Calculated properties

crystal	case	method	remark	result
α-Al2O3	gold interstitial (Au_i), net magnetization 0 μB (q = +3), 1 μB (q = +2), metastable geometry for q = +2	DFT (r2SCAN)	the same atoms are lower as another defect; such barriers missed their lab check, and real ones can be far lower	classical capture barrier from the configuration-coordinate curves (hole capture at charge +2) 0.04 eV; Marcus capture barrier (hole capture at charge +2) 0.02 eV
a-InGaZnO4 at a low density of 5.53 g/cm³	O atom (neighbours Ga at 1.85 Å (which has 4 O), Zn at 2.06 Å (5 O), In at 2.18 Å (5 O); 1.74 Å from the defect) at an O vacancy (charge +2; the missing O was bonded to 2 In and 2 Zn; nearest metals In at 2.0 Å, Zn at 2.5 Å, In at 2.6 Å, Zn at 3.1 Å and Zn at 3.3 Å)	HSE06 ΔSCF on r2SCAN geometries	not checked against measurements; a learned potential made the glass; includes a lasting rearrangement of the glass; without the cell's charged background, about 0.2 eV higher per unit of positive charge	core-level O 1s binding-energy shift (relative to its element's mean in the defect-free film) 0.06 eV
elementary step AlHF2* → AlF2* + H* at the Al/Ni-terminated (110) surface of NiAl	-	RPBE//rev-vdW-DF2	this method puts whole depositions too far uphill	reaction energy (each species adsorbed separately) -0.12 eV
FE Hf0.5Zr0.5O2(111) (Pca2_1) between (111)-oriented iridium plates with no voltage across them	tFE = 8 cation layers, ordered alloy, Ir (FCC) strained to match the FE, single domain, abrupt metal/FE interfaces, P = 0 for cubic fluorite	PBEsol with a finer k-mesh on r2SCAN+rVV10 geometries	the same calculation in HSE06 missed its lab check	electron barrier (interface that the polarization points away from) 1.86 eV; electron barrier (interface that the polarization points toward) 1.98 eV; hole barrier (interface that the polarization points away from) 2.15 eV; hole barrier (interface that the polarization points toward) 2.03 eV
Ru(EtCp)2 adsorbed on bare β-Mo2N(001)	molecularly adsorbed at 0.69 per nm²	r2SCAN+rVV10	partly dissociated, with a bond stretched by over 18%; the surface is metastable, as it has a lower form	deformation energy of the surface 0.67 eV; deformation energy of the adsorbate 6.08 eV; interaction energy of the deformed adsorbate and surface -9.13 eV; nonlocal dispersion term of the adsorption energy -1.35 eV
vitreous GeO2	reaction Ge-O + HF → Ge-F + H-O of one molecule with one Ge-O bond, one site picked for a low-lying product, d(Ge–O) = 1.77 Å, ∠Ge–O–Ge = 114°, attacked Ge bound to 4 O, leaving O to 2 Ge	r2SCAN on r2SCAN+rVV10 geometries	barely checked against measurements; a learned potential made the glass; probably about 0.2 eV too low, to judge by coupled cluster on molecules	transition-state energy (relative to the free gas and the empty glass) 0.21 eV; activation barrier (from the molecule's lowest state beside the bond) 0.49 eV
the reaction Ru(tmm)(CO)3* → Ru(CH2C(CH)CH2)(CO)3* + H* on Ru(10-11)	tmm: trimethylenemethane	harmonic transition-state theory on r2SCAN+rVV10//rev-vdW-DF2	the same calculation in rev-vdW-DF2 missed its lab check on barriers	log10 of the forward rate constant in s⁻¹ (200 °C) 8.6; log10 of the forward rate constant in s⁻¹ (300 °C) 9.4; log10 of the forward rate constant in s⁻¹ (400 °C) 10.0; log10 of the backward rate constant in s⁻¹ (300 °C, per site at unit coverages) 1.0; log10 of the reaction probability per collision from the gas (300 °C) 0.0
gas-phase reaction cyclo[CH2CH2CH2CH2CH2CH2] → cyclo[CH2CH2CH2CH2CHCH] + H2	-	transition-state theory on CCSD(T)//ωB97M-V with Lindemann falloff	the same calculation in ωB97M-V missed its lab check on main-group rates	log10 of the rate constant in s⁻¹ (300 °C, in 100 Pa of N2) -30.8